{"compound": "a-SiBCN (8 at.% H, Si28B24N54C8H10 supercell)", "system": "reaction B-N + NH3 → B-NH2 + H-N of one molecule with one B-N bond, at one 1.48 Å bond picked for a low transition state, with the attacked B bonded to 2 N and 1 C, and the leaving N to 2 B and 1 Si at angles of 102° and 112° to the bond, in the product", "method": "r2SCAN+rVV10", "remark": "the glass is a bond-switching model; other bonds change too; the molecule falls apart with next to no barrier", "Bader charge of the attacked B [e]": 2.17, "Bader charge of the leaving N [e]": -2.01, "Bader charge of the molecule's N [e]": -1.64, "Bader charge of the transferred H [e]": 0.47}
{"compound": "H3PO4-promoted Si–N hydrolysis of the silicon nitride model cluster SiF3-NHSiH3 in water", "system": "with 3 extra explicit water molecules and 1 M etchant, via an associative route", "method": "r2SCAN-D4/SMD//B3LYP-D4", "remark": "this method missed its lab check", "Gibbs energy of the fourth intermediate relative to the separated reactants (adduct, 25 °C) [kJ/mol]": -38.3, "Gibbs energy of the fifth transition state relative to the separated reactants (Si-O breaks, 25 °C) [kJ/mol]": 2.2, "Gibbs energy of the fifth intermediate relative to the separated reactants (adduct, 25 °C) [kJ/mol]": -14.2, "Gibbs energy of the product complex relative to the separated reactants (25 °C) [kJ/mol]": -28.1}
{"compound": "TiSi2(001) (Strukturbericht C54, clean surface)", "system": "C atom (bonded to H and 2 C, and to Ti of the surface; one of 3 alike) of intact adsorbed Pt(MeCp)Me3, coverage 0.64 × 10¹⁴ cm⁻²", "method": "r2SCAN on r2SCAN+rVV10 geometries", "remark": "the thin slab distorts; the surface is metastable, as it has a lower form; partly dissociated, with a bond stretched by over 18%; at best metastable, as a reacted form is lower", "Bader charge of C (ground state) [e]": -0.20, "Bader charge of C (with the core hole, counting its charge) [e]": -1.30, "adsorbate's gain of Bader electrons with the core hole (which overstates the charge transfer)": 0.79, "range of the initial-state C 1s shifts over the like atoms (highest less lowest) [eV]": 0.22}
{"compound": "diamond cubic Si", "system": "substitutional Mg atom, charge -1, spin 1/2, about C3v symmetry, nucleus: Si with 4 Si at 2.35 to 2.36 Å, 5.77 Å from the atom with the most spin, mean of 3 alike", "method": "r2SCAN on HSE06 geometries", "remark": "the isotropic part lacks core polarization", "isotropic ²⁹Si hyperfine coupling a [MHz]": -9.98, "axial ²⁹Si hyperfine coupling b (A∥ = a + 2b) [MHz]": -2.12}
{"compound": "a-SiO2 (4.1 OH/nm²)", "system": "reaction [CHO2]* + Ru(EtCp)2 → EtCp* + [CHO2]Ru(EtCp) (Ru(EtCp)2 = bis(ethylcyclopentadienyl)ruthenium) at a full inhibitor layer of HCOOH (bound by HCOOH + OH* → CHO2* + H2O; 4.1 per nm²), in-plane cell area 1.45 nm², pressure of the gas 10 Pa", "method": "transition-state theory on rev-vdW-DF2//r2SCAN+rVV10", "remark": "not checked against measurements; one patch of a glass that a learned potential made; the slab has a lower form; with estimated vibrations", "Arrhenius activation energy of desorption of the gaseous product (250 °C) [eV]": 0.94, "log10 of the rate constant of desorption of the gaseous product in s⁻¹ (250 °C)": 9.9}
{"compound": "a-In–Ga–Zn–O with cation ratio In:Ga:Zn = 4:2:3", "system": "O atom (neighbours Ga at 1.83 Å (which has 4 O), Zn at 2.11 Å (5 O), In at 2.18 Å (5 O), In at 2.32 Å (5 O); 3.04 Å from the defect) at an O vacancy holding one H (charge -1; as H on metal; the missing O was bonded to 2 In and 1 Zn; nearest metals In at 1.7 Å, In at 2.1 Å, Zn at 2.1 Å, In at 3.4 Å and In at 3.5 Å)", "method": "r²SCAN", "remark": "not checked against measurements; a learned potential made the glass; metals trap two of the electrons, and in HSE06 such forms are almost never as stable as charge +1; without the cell's charged background, about 0.2 eV higher per unit of positive charge; with the core hole its sign may differ", "initial-state O 1s binding-energy shift (relative to its element's mean in the defect-free film) [eV]": -0.16, "initial-state O 1s binding-energy shift (relative to the same atom without the defect) [eV]": 0.51}
{"compound": "antimony incorporated at one Si lattice site 4.4 Å beneath the Si-terminated (112) surface of MoSi2 (tetragonal)", "method": "rev-vdW-DF2", "remark": "this method missed its lab check on pure metals", "substitution energy (Sb taken from gaseous SbH3 minus 3/2 H2, Si returned to solid Si) [eV]": 0.28}
{"compound": "fluorinated monoclinic HfO2(-111) surface at a F coverage of 18.3 nm⁻²", "system": "reaction Hf* + 4 F* + C2H6(g) → Hf vacancy + HfF3(C2H5)(g) + HF(g) at a top Hf atom (originally bonded to already come out onto the surface, 6.3 Å from its site, and has 6 F), 1.31 nm² supercell with the surface rebuilt", "method": "HSE06-D3(BJ)//r2SCAN+rVV10", "remark": "r2SCAN+rVV10 missed its lab check on which materials etch; the surface has many rebuilt forms, and lower ones may exist; the surface is metastable, as it has a lower form", "overall reaction energy per atom removed [eV]": 4.87}
{"compound": "B-substituted wurtzite AlN (8.33% of all cation sites) with substitution limited to every second c-plane cation layer", "system": "stress-free Al44B4N48 supercell, lowest-barrier unconstrained polarization reversal pathway found in 48 f.u.", "method": "r2SCAN+rVV10", "volume per cation site (at the transition state) [Å³]": 20.33, "c/a ratio (at the transition state)": 1.625, "calculated band gap (at the transition state) [eV]": 4.52}
{"compound": "dissociation step *Ir(C2H5)F5 → *IrF5 + *C2H5 on the (111) facet of Ir", "method": "harmonic transition-state theory on rev-vdW-DF2", "remark": "this method missed its lab check on barriers; only an estimate, as no saddle converged", "log10 of the forward rate constant in s⁻¹ (200 °C)": -2.2, "log10 of the forward rate constant in s⁻¹ (300 °C)": 0.4, "log10 of the forward rate constant in s⁻¹ (400 °C)": 2.2, "log10 of the backward rate constant in s⁻¹ (300 °C, per site at unit coverages)": -2.8}
{"compound": "a 3-layer stack of α-In2Se3 (fourfold side down) in AbBcA CbBaC AbBcA stacking", "system": "sites lettered from the bottom, anions in capitals", "method": "r2SCAN+rVV10", "remark": "not checked against measurements; rough, as the gap is nearly or fully closed", "interlayer binding energy (per interface) [meV/Å²]": 16.60, "electrostatic potential step (vacuum above minus below) [mV]": -2972.7, "out-of-plane 2D polarization (positive upward) [pC/m]": -26.321}
{"compound": "clean (100) surface of TiN", "system": "inhibitor layer of aniline (bound by aniline → C6H6N* + ½ H2), grafting density 0.6 molecules/nm², 1.78 nm² simulation cell", "method": "r2SCAN+rVV10", "remark": "its electronic state is in doubt", "work function [eV]": 3.08}
{"compound": "Si(001)-(2×1) with spectator H adatoms and a single As atom in the closest equivalent top-layer site without a direct bond to the reaction site", "system": "reaction SiHCl3(g) → SiHCl2* + Cl* (dissociative adsorption) at the two atoms of one dimer (bare Si and bare Si), H-free As, 2.36 nm² cell", "method": "rev-vdW-DF2//r2SCAN+rVV10", "remark": "r2SCAN+rVV10 missed its lab check on barriers", "activation barrier (from the adsorbed state) [eV]": 0.20, "transition-state energy (relative to the separated reactants) [eV]": -0.19, "reverse barrier [eV]": 2.10, "overall barrier (largest rise from any state to a later one) [eV]": 0.20}
{"compound": "aqueous reaction in which a water molecule, assisted by HF, cleaves the Si-Cl bond of SiCl(OH)2-Cl", "system": "with 3 extra explicit water molecules and 1 M etchant, via an associative route", "method": "r2SCAN-D4/SMD//B3LYP-D4", "remark": "this method missed its lab check", "Gibbs energy of the reactant complex relative to the separated reactants (25 °C) [kJ/mol]": 8.0, "Gibbs energy of the first transition state relative to the separated reactants (Si-O forms, 25 °C) [kJ/mol]": 46.5, "Gibbs energy of the intermediate relative to the separated reactants (adduct, 25 °C) [kJ/mol]": 23.8, "Gibbs energy of the second transition state relative to the separated reactants (Si-Cl breaks and 3 H transfers, 25 °C) [kJ/mol]": 29.3, "Gibbs energy of the product complex relative to the separated reactants (25 °C) [kJ/mol]": -24.5}
{"compound": "Al(CH3CH(CH2)CH3)2(iPr-amd) adsorbed on Al-terminated θ-CuAl2(001)", "system": "iPr-amd: N,N'-diisopropylacetamidinate", "method": "rev-vdW-DF2", "remark": "this method missed its lab check on binding energies", "harmonic free energy of adsorption at 10 Pa (200 °C) [eV]": 0.36, "harmonic free energy of adsorption at 10 Pa (300 °C) [eV]": 0.66, "harmonic free energy of adsorption at 10 Pa (400 °C) [eV]": 0.97}
{"compound": "a-In–Ga–Zn–O with cation ratio In:Ga:Zn = 1:3:6", "system": "O atom (neighbours Ga at 1.91 Å (which has 3 O), Ga at 1.94 Å (4 O), Zn at 2.02 Å (4 O), Zn at 2.04 Å (5 O); 2.7 Å from the defect) at interstitial H (charge -1; as H on metal; nearest metals Ga at 1.6 Å, In at 2.4 Å, Zn at 2.9 Å, Ga at 2.9 Å and Ga at 3.0 Å)", "method": "r²SCAN", "remark": "not checked against measurements; a learned potential made the glass; usually not the lowest form at this charge; without the cell's charged background, about 0.2 eV higher per unit of positive charge; with the core hole its sign may differ", "initial-state O 1s binding-energy shift (relative to its element's mean in the defect-free film) [eV]": 0.68, "initial-state O 1s binding-energy shift (relative to the same atom without the defect) [eV]": -0.24}
{"compound": "wurtzite GaN", "space_group": "P63mc", "system": "Ge on Ga's site next to a vacancy of Ga, charge 0, spin 1, about C1 symmetry, nucleus: Ga with 4 N at 1.92 to 1.95 Å, 1.93 Å from the atom with the most spin", "method": "DD-PBE0 on HSE06 geometries", "quadrupole coupling eQVzz/h of ⁶⁹Ga [MHz]": -11.9, "net spin on the atom (in its Voronoi cell) [electrons]": -0.002}
{"compound": "a-InGaZnO4 model prepared by cooling at 3 K/ps", "system": "O atom (bonded to 1 In, 1 Ga and 1 Zn; 2.37 Å from the defect) at interstitial H (charge +1; as a hydroxyl; nearest metals Zn at 2.5 Å, Zn at 2.6 Å, In at 2.7 Å, Zn at 2.9 Å and Zn at 3.0 Å)", "method": "r²SCAN", "remark": "such values missed their lab check; a learned potential made the glass", "quadrupole coupling C_Q of ¹⁷O [MHz]": 3.92, "field-gradient asymmetry η": 0.41}
{"compound": "SiON wet-etch step in which H3PO4 cleaves the Si-O bond of the model cluster Si(NH2)3-OSiH3 in water", "system": "with 3 extra explicit water molecules and 1 M etchant, via an associative route", "method": "ωB97M-V/SMD//B3LYP-D4", "remark": "this method missed its lab check", "electronic energy of the reactant complex relative to the separated reactants [kJ/mol]": -78.1, "electronic energy of the first transition state relative to the separated reactants (Si-O forms) [kJ/mol]": -69.3, "electronic energy of the first intermediate relative to the separated reactants (adduct) [kJ/mol]": -108.3, "electronic energy of the second transition state relative to the separated reactants (2 H transfers) [kJ/mol]": -67.5, "electronic energy of the second intermediate relative to the separated reactants (adduct) [kJ/mol]": -68.7, "electronic energy of the third transition state relative to the separated reactants (Si-O breaks) [kJ/mol]": -58.3}
{"compound": "reaction IrHF2(g) + e⁻ → IrF2⁺(g) + H(g) + 2e⁻", "method": "PBE0-D3(BJ)//ωB97X-D3(BJ)", "remark": "not checked against measurements", "thermochemical threshold energy at 0 K [eV]": 13.18}
{"compound": "Cu", "space_group": "Fm-3m, No. 225", "system": "Si_Cu-H_i pair, cell with 108 lattice sites, defect–defect distance 3.99 Å, 1 bridging host atom, H 6-fold coordinated to Cu", "method": "r²SCAN", "change in the relaxation volume on pairing [Å³]": -0.2, "largest displacement of a host atom [Å]": 0.06, "Bader charge of Si [e]": 0.11, "shortest Si-Cu distance [Å]": 2.50, "displacement of Si off the lattice site [Å]": 0.02, "Bader charge of H [e]": -0.28}
{"compound": "the gas-phase reaction GeCl4(NH2Me) → GeCl4 + MeNH2", "method": "ωB97M-V//PBE0-D3(BJ)", "remark": "not checked against measurements", "bond dissociation enthalpy at 298 K [kJ/mol]": 31.4, "Gibbs energy of reaction at 298 K and 1 bar [kJ/mol]": -14, "Gibbs energy of reaction at 500 K and 1 bar [kJ/mol]": -46, "Gibbs energy of reaction at 700 K and 1 bar [kJ/mol]": -77}
{"compound": "O-site N dopant in a-Ga2O3", "system": "at an O site with original Ga–O bond lengths of 1.82, 1.84 and 1.89 Å, EF at the CBM, referenced to ½N2 and ½O2", "method": "r²SCAN", "remark": "a learned potential made the glass; not checked against measurements, and a related check on crystals missed; a single hole may be bound too weakly; one site in one model", "formation energy (charge 0) [eV]": 4.63}
{"compound": "pair of neutral S and Cs atoms in vacuum", "system": "lowest-energy spin-unrestricted solution found", "method": "scalar-relativistic ωB97M-V", "remark": "unlike r2SCAN's", "net number of unpaired spins (0.25 Å apart)": 5, "net number of unpaired spins (0.35 Å apart)": 1}
{"compound": "a-In–Ga–Zn–O with cation ratio In:Ga:Zn = 4:1:1", "system": "Ga atom (neighbours O at 1.80, 1.86 and 1.87 Å; nearest metal Zn at 3.00 Å; 2.33 Å from the defect) with the most spin in its sphere at an O vacancy holding one H (charge 0; as H on metal; the missing O was bonded to 2 In, 1 Ga and 1 Zn; nearest metals Zn at 2.0 Å, In at 2.3 Å, In at 2.3 Å, Ga at 2.3 Å and Ga at 3.3 Å)", "method": "r²SCAN", "remark": "a learned potential made the glass; it may ionize in a larger cell; this form is never the stable one in HSE06", "net s spin on the atom (in its PAW sphere) [electrons]": 0.050, "net p spin on the atom (in its PAW sphere) [electrons]": 0.062, "net d spin on the atom (in its PAW sphere) [electrons]": 0.011}
{"compound": "wurtzite AlN", "system": "Al vacancy, charge 0, spin 3/2, about C3v symmetry, nucleus: N with 3 Al at 1.86 Å, 3.36 Å from the atom with the most spin", "method": "r2SCAN on HSE06 geometries", "remark": "in a test radical the isotropic part was over 25% off the all-electron value", "isotropic ¹⁴N hyperfine coupling a [MHz]": 14.5, "axial ¹⁴N hyperfine coupling b (A∥ = a + 2b) [MHz]": 8.61}
{"compound": "Si–Ge bond cleavage in Si(GeH3)2(OH)-GeH3 (a cluster model of SiGe) by F⁻ in aqueous solution", "system": "with 3 extra explicit water molecules and 1 M etchant, via an associative route", "method": "ωB97M-V/SMD//B3LYP-D4", "remark": "this method missed its lab check; ωB97M-V's barriers for Ge and SiGe are far above those from measured etch rates", "Gibbs energy barrier at 25 °C (largest rise from the reactants or any minimum reached first) [kJ/mol]": 43.9, "log10 of the Eyring rate per bond in s⁻¹ (25 °C, 1 mol/L of etchant)": 5.1, "log10 of the second-order Eyring rate constant per bond in L mol⁻¹ s⁻¹ (25 °C, dilute limit)": 5.1}
{"compound": "the aqueous cleavage of the Si-H bond of Si(GeH3)(OH)2-H (a cluster model of SiGe) by water", "system": "3 further explicit waters, in pure water, associative path", "method": "LC-ωPBE-D3(BJ)/SMD//B3LYP-D4", "remark": "this method missed its lab check; the change with temperature is unreliable", "log10 of the Eyring rate per bond in s⁻¹ (80 °C, in pure water)": -3.5, "log10 of the Eyring rate per bond in s⁻¹ (160 °C, in pure water)": -2.1}
{"compound": "the reactant complex of the gas-phase reaction WCl5 + cyclo[OSiH2OSiH2OSiH2] → W(OSiH2OSiH2OSiH2Cl)Cl4", "system": "doublet; second reactant: a molecular model of a siloxane ring of three Si; surface modeled: silica", "method": "ωB97X-D3(BJ)", "Si-Cl distance (bond that the reaction forms) [Å]": 3.10, "Si-Cl Mayer bond order (bond that the reaction forms)": 0.09}
{"compound": "Rh_i in amorphous Si3N4", "system": "q = 0, average of the lowest-energy sites of the cells", "method": "r2SCAN+rVV10 on r2SCAN geometries", "remark": "not checked against measurements; a learned potential made the glass; the guest binds to a flaw of the glass in some cells", "solution energy (against bulk Rh) [eV]": 1.50, "solution energy (against a free Rh atom) [eV]": -4.29}
{"compound": "pair of neutral P and Y atoms in vacuum", "system": "lowest-energy spin-unrestricted solution found", "method": "scalar-relativistic r2SCAN", "expectation value of S² (1.8 Å apart)": 0.10, "expectation value of S² (2 Å apart)": 0.00, "expectation value of S² (2.2 Å apart)": 0.00}
{"compound": "amorphous hydrogenated carbon (a-C:H) containing 36 at.% hydrogen (C96H54 model)", "system": "one CO molecule, single-cell bottleneck, center-to-nearest-atom distance 1.78 Å in the pristine glass, closest approach 1.85 Å between C and H, evaluated at the transition state", "method": "r2SCAN+rVV10", "remark": "the glass is a bond-switching model; for the intact gas, which may also react with the glass; a lower path may be missing", "harmonic wavenumber of the guest with the glass held still (highest mode) [cm-1]": 2080, "harmonic wavenumber of the guest with the glass held still (2nd highest mode) [cm-1]": 380, "harmonic wavenumber of the guest with the glass held still (3rd highest mode) [cm-1]": 300, "harmonic wavenumber of the guest with the glass held still (4th highest mode) [cm-1]": 260, "harmonic wavenumber of the guest with the glass held still (5th highest mode) [cm-1]": 210}